* Nb₄AlC₂ (Cmcm): r2SCAN+DMFT at 600 K with a fixed double counting, paramagnetic computed paramagnetic-phase band gap from dynamical mean-field theory 0.0 eV, DMFT mass enhancement 1/Z 1.08, maximum DMFT instantaneous local moment √⟨m_z²⟩ 1.68 Bohr magnetons, max. long-lived local moment mz (DMFT, PM phase) 0.10 Bohr magnetons
* La₂MnRuP₂O₂ (P-4m2), double counting: fixed, bands: r2scan, kelvin: 600: r2SCAN+DMFT at 600 K with a fixed double counting, paramagnetic computed paramagnetic-phase band gap from dynamical mean-field theory 0.0 eV, long-lived local magnetic moment (DMFT) 1.80 Bohr magnetons, instantaneous local moment from dynamical mean-field theory 2.54 Bohr magnetons
* MoZn₅ (Cmmm): r2SCAN+DMFT at 600 K with a fixed double counting, paramagnetic computed paramagnetic-phase band gap from dynamical mean-field theory 0.0 eV, DMFT mass enhancement 1/Z 1.10, DMFT Sommerfeld coefficient Cel/T per formula unit 5.7 mJ/(mol K²), maximum DMFT instantaneous local moment √⟨m_z²⟩ 1.64 Bohr magnetons, max. long-lived local moment mz (DMFT, PM phase) 0.10 Bohr magnetons
* Y₆CrTe₂ (P-62m), double counting: fixed, bands: r2scan, kelvin: 600: r2SCAN+DMFT at 600 K with a fixed double counting, paramagnetic computed paramagnetic-phase band gap from dynamical mean-field theory 0.0 eV, long-lived local magnetic moment (DMFT) 1.79 Bohr magnetons, instantaneous local moment from dynamical mean-field theory 2.82 Bohr magnetons
* HfMn₄P₂ (P4₂/mnm), u: 6.7, j: 0.82, double counting: fixed, bands: r2scan, kelvin: 600: r2SCAN+DMFT at 600 K with U = 6.7 eV, J = 0.82 eV and a fixed double counting, paramagnetic computed paramagnetic-phase band gap from dynamical mean-field theory 0.0 eV, max. long-lived local moment mz (DMFT, PM phase) 0.70 Bohr magnetons, maximum DMFT instantaneous local moment √⟨m_z²⟩ 2.16 Bohr magnetons
* Mn2Al3 (P4132), double counting: fixed, bands: r2scan, kelvin: 600: r2SCAN+DMFT at 600 K with a fixed double counting, paramagnetic computed paramagnetic-phase band gap from dynamical mean-field theory 0.0 eV, max. long-lived local moment mz (DMFT, PM phase) 0.54 Bohr magnetons, maximum DMFT instantaneous local moment √⟨m_z²⟩ 2.08 Bohr magnetons; vs experiment: Mn2Al3 (phase not stated): band gap = 0 eV (metallic, no gap)
* FeNi₂Ge₃ (Pnma), double counting: fixed, bands: r2scan, kelvin: 600: r2SCAN+DMFT at 600 K with a fixed double counting, paramagnetic computed paramagnetic-phase band gap from dynamical mean-field theory 0.0 eV, max. long-lived local moment mz (DMFT, PM phase) 1.03 Bohr magnetons, maximum DMFT instantaneous local moment √⟨m_z²⟩ 1.93 Bohr magnetons
* HfMoMn₄ (F-43m), double counting: fixed, bands: pbesol, kelvin: 600: PBEsol+DMFT at 600 K with a fixed double counting, paramagnetic computed paramagnetic-phase band gap from dynamical mean-field theory 0.0 eV, DMFT mass enhancement 1/Z 2.79, DMFT Sommerfeld coefficient Cel/T per formula unit 79.3 mJ/(mol K²), max. long-lived local moment mz (DMFT, PM phase) 1.55 Bohr magnetons, maximum DMFT instantaneous local moment √⟨m_z²⟩ 2.55 Bohr magnetons
* La₃Ru (Pnma): r2SCAN+DMFT at 600 K with a fixed double counting, paramagnetic computed paramagnetic-phase band gap from dynamical mean-field theory 0.0 eV, DMFT mass enhancement 1/Z 1.02, DMFT Sommerfeld coefficient Cel/T per formula unit 10.7 mJ/(mol K²), maximum DMFT instantaneous local moment √⟨m_z²⟩ 1.47 Bohr magnetons, max. long-lived local moment mz (DMFT, PM phase) 0.06 Bohr magnetons
* Co₈GeS₈ (Fm-3m), double counting: fixed, bands: r2scan, kelvin: 600: r2SCAN+DMFT at 600 K with a fixed double counting, paramagnetic computed paramagnetic-phase band gap from dynamical mean-field theory 0.0 eV, DMFT mass enhancement 1/Z 1.43, DMFT Sommerfeld coefficient Cel/T per formula unit 43.0 mJ/(mol K²), max. long-lived local moment mz (DMFT, PM phase) 0.22 Bohr magnetons, maximum DMFT instantaneous local moment √⟨m_z²⟩ 1.46 Bohr magnetons
* CrNb₆O₇ (R-3), double counting: following, bands: r2scan, kelvin: 600: r2SCAN+DMFT at 600 K, paramagnetic computed paramagnetic-phase band gap from dynamical mean-field theory 0.0 eV, long-lived local magnetic moment (DMFT) 1.88 Bohr magnetons, instantaneous local moment from dynamical mean-field theory 2.43 Bohr magnetons
* VCr₃Al₂ (P-3m1), double counting: fixed, bands: r2scan, kelvin: 600: r2SCAN+DMFT at 600 K with a fixed double counting, paramagnetic computed paramagnetic-phase band gap from dynamical mean-field theory 0.0 eV, max. long-lived local moment mz (DMFT, PM phase) 2.10 Bohr magnetons, maximum DMFT instantaneous local moment √⟨m_z²⟩ 2.82 Bohr magnetons
* Mn₂AlSn₃Si₃ (I4/mmm): PBEsol+DMFT at 600 K with a fixed double counting, paramagnetic computed paramagnetic-phase band gap from dynamical mean-field theory 0.0 eV, DMFT mass enhancement 1/Z 1.19, DMFT Sommerfeld coefficient Cel/T per formula unit 10.1 mJ/(mol K²), maximum DMFT instantaneous local moment √⟨m_z²⟩ 1.84 Bohr magnetons, long-lived local magnetic moment (DMFT) 0.40 Bohr magnetons
* CaFe₂As₂ (I4/mmm), double counting: fixed, bands: r2scan, kelvin: 600: r2SCAN+DMFT at 600 K with a fixed double counting, paramagnetic computed paramagnetic-phase band gap from dynamical mean-field theory 0.0 eV
* Nb₂MnC₂ (P-3m1), double counting: fixed, bands: pbesol, kelvin: 600: PBEsol+DMFT at 600 K with a fixed double counting, paramagnetic computed paramagnetic-phase band gap from dynamical mean-field theory 0.0 eV, max. long-lived local moment mz (DMFT, PM phase) 1.87 Bohr magnetons, maximum DMFT instantaneous local moment √⟨m_z²⟩ 2.58 Bohr magnetons
* YMnC (P4₂/nnm), double counting: fixed, bands: r2scan, kelvin: 600: r2SCAN+DMFT at 600 K with a fixed double counting, paramagnetic computed paramagnetic-phase band gap from dynamical mean-field theory 0.0 eV, max. long-lived local moment mz (DMFT, PM phase) 2.61 Bohr magnetons, maximum DMFT instantaneous local moment √⟨m_z²⟩ 3.01 Bohr magnetons
* Fe₂Rh₃Al₅ (P4/mmm), double counting: fixed, bands: r2scan, kelvin: 600: r2SCAN+DMFT at 600 K with a fixed double counting, paramagnetic computed paramagnetic-phase band gap from dynamical mean-field theory 0.0 eV, max. long-lived local moment mz (DMFT, PM phase) 0.49 Bohr magnetons, maximum DMFT instantaneous local moment √⟨m_z²⟩ 1.69 Bohr magnetons
* SrNi4CuSi3 (Cmcm), double counting: fixed, bands: r2scan, kelvin: 600: r2SCAN+DMFT at 600 K with a fixed double counting, paramagnetic computed paramagnetic-phase band gap from dynamical mean-field theory 0.0 eV, DMFT mass enhancement 1/Z 1.14
* CaCo2N2 (P-3m1), double counting: fixed, bands: pbesol, kelvin: 600: PBEsol+DMFT at 600 K with a fixed double counting, paramagnetic computed paramagnetic-phase band gap from dynamical mean-field theory 0.0 eV, DMFT mass enhancement 1/Z 1.72, DMFT Sommerfeld coefficient Cel/T per formula unit 19.1 mJ/(mol K²), max. long-lived local moment mz (DMFT, PM phase) 0.55 Bohr magnetons, maximum DMFT instantaneous local moment √⟨m_z²⟩ 1.69 Bohr magnetons
* MnCoAl₂ (I4/mmm), double counting: fixed, bands: r2scan, kelvin: 600: r2SCAN+DMFT at 600 K with a fixed double counting, paramagnetic computed paramagnetic-phase band gap from dynamical mean-field theory 0.0 eV, max. long-lived local moment mz (DMFT, PM phase) 1.73 Bohr magnetons, maximum DMFT instantaneous local moment √⟨m_z²⟩ 2.33 Bohr magnetons
* zeta-Fe₂N, double counting: following, bands: pbesol, kelvin: 600: PBEsol+DMFT at 600 K, paramagnetic computed paramagnetic-phase band gap from dynamical mean-field theory 0.0 eV, DMFT mass enhancement 1/Z 2.30, DMFT Sommerfeld coefficient Cel/T per formula unit 28.8 mJ/(mol K²), max. long-lived local moment mz (DMFT, PM phase) 0.94 Bohr magnetons, maximum DMFT instantaneous local moment √⟨m_z²⟩ 2.04 Bohr magnetons
* CoPd₃Se (P2₁), j: 0.45, double counting: fixed, bands: pbesol, kelvin: 600: PBEsol+DMFT at 600 K with J = 0.45 eV and a fixed double counting, paramagnetic computed paramagnetic-phase band gap from dynamical mean-field theory 0.0 eV, DMFT mass enhancement 1/Z 2.55, DMFT Sommerfeld coefficient Cel/T per formula unit 46.4 mJ/(mol K²), max. long-lived local moment mz (DMFT, PM phase) 1.05 Bohr magnetons, maximum DMFT instantaneous local moment √⟨m_z²⟩ 1.60 Bohr magnetons
* Zr₃Co₃GaGe₂ (P-62m), double counting: fixed, bands: pbesol, kelvin: 600: PBEsol+DMFT at 600 K with a fixed double counting, paramagnetic computed paramagnetic-phase band gap from dynamical mean-field theory 0.0 eV, DMFT mass enhancement 1/Z 1.91, DMFT Sommerfeld coefficient Cel/T per formula unit 46.7 mJ/(mol K²), max. long-lived local moment mz (DMFT, PM phase) 0.63 Bohr magnetons, maximum DMFT instantaneous local moment √⟨m_z²⟩ 1.54 Bohr magnetons
* Cs₂Ti₂NbTe₅ (P-6m2), double counting: fixed, bands: r2scan, kelvin: 600: r2SCAN+DMFT at 600 K with no U on the anions and a fixed double counting, paramagnetic computed paramagnetic-phase band gap from dynamical mean-field theory 0.0 eV, max. long-lived local moment mz (DMFT, PM phase) 0.82 Bohr magnetons, maximum DMFT instantaneous local moment √⟨m_z²⟩ 1.77 Bohr magnetons